Fe3CoPt5Ni3 in P2/m, neutral Pt-on-Ni antisite (next to 1 Co, 4 Fe and 7 Pt), 24-atom cell / r2SCAN+rVV10 / DOS within ~0.4 eV of EF: 0.539 states/eV per atom / electron spin polarization in an energy window around EF: -41.06 % / total magnetic moment per cell: 32.7 μB / largest on-site spin moment: 3.463 μB
In5AlP4As2 in Cm / GGA-PBEsol / a-axis length: 7.189 Å / b-axis lattice constant: 12.48 Å / c: 7.184 Å
NbSSe, Te substituting for Se (TeSe) in a sheet, 1 out of 12 / MACE-MPA-0 (machine-learned potential) / substitutional energy: 0.45 eV
FePtNi2 in Pmmm / r²SCAN / magnetization M: 1.22 Bohr magnetons per atom
Al4P2S3, (11-20) film, about 8 Å thick (on the ordered crystal's own axes), with Se for the outermost S / GGA-PBE / electron work function: 5.56 eV
omega-phase Ti / rev-vdW-DF2 / DOS within ~0.2 eV of EF: 1.018 states/eV per atom
Ga4TeSe3 in P3m1 / SevenNet-l3i5+D3(BJ) (machine-learned potential) / bulk modulus: 29 GPa
ThCu2 in P6/mmm / GGA-PBEsol / DOS within ~0.4 eV of EF: 0.709 states/eV per atom
Ti3Ag in Pm-3m, (111)-oriented surface, film 4.7 angstroms in thickness / GGA-PBEsol / average nearest-neighbor distance ⟨dNN⟩: 2.729 Å / film thickness t from the outermost nuclear positions: 2.357 Å / minimum atomic pair distance r_min: 2.700 Å
ZnCdRh4O8 in F-43m / r²SCAN / electron effective mass: 0.77 m_0
delta-AuSn in P63/mmc, (10-10) surface, 15.3 Å film / GGA-PBE / average nearest-neighbor distance ⟨dNN⟩: 2.840 Å / film thickness t from the outermost nuclear positions: 13.52 Å / minimum atomic pair distance r_min: 2.803 Å
TiSiO4 in I-4 / GGA-PBEsol / mass density: 1.880 g/cc / average nearest-neighbor distance ⟨dNN⟩: 1.655 Å / mean Si–neighbor distance (4 nearest neighbors): 1.627 Å / mean Ti–neighbor distance (4 nearest neighbors): 1.797 Å